{"compound": "Cu9K2S8", "space_group": "Immm", "method": "r²SCAN", "net magnetic moment [μB per atom]": 0.00}
{"compound": "IrMn2", "space_group": "Pnma", "method": "r²SCAN", "net magnetic moment [μB per atom]": 0.00}
{"compound": "LaNi2O4Sr", "space_group": "I4/mmm", "method": "r²SCAN", "remark": "the magnetic order is undecided", "net magnetic moment [μB per atom]": 0.00}
{"compound": "Cu8K3S4Te2", "space_group": "C2/m", "method": "r²SCAN", "net magnetic moment [μB per atom]": 0.00}
{"compound": "F7LaPb2", "space_group": "P3m1", "method": "HSE", "net magnetic moment [μB per atom]": 0.00}
{"compound": "FIOSr2", "space_group": "Cmme", "method": "r2SCAN+rVV10", "net magnetic moment [μB per atom]": 0.00}
{"compound": "Tl3BiCl6", "space_group": "P42/mmc", "method": "GGA-PBE", "net magnetic moment [μB per atom]": 0.00}
{"compound": "AuS2Tl", "space_group": "C2/c", "method": "r²SCAN", "net magnetic moment [μB per atom]": 0.00}
{"compound": "I10Nb4O5", "space_group": "P2", "method": "HSE06+D3", "net magnetic moment [μB per atom]": 0.00}
{"compound": "Tl5Cu3Br9", "space_group": "Cm", "method": "r2SCAN+rVV10", "net magnetic moment [μB per atom]": 0.00}
{"compound": "Fe3O10P2Zn", "space_group": "P2_1/m", "method": "r2SCAN+U", "net magnetic moment [μB per atom]": 0.00}
{"compound": "LaCoSb2", "space_group": "P4/nmm", "method": "GGA-PBE", "net magnetic moment [μB per atom]": 0.00}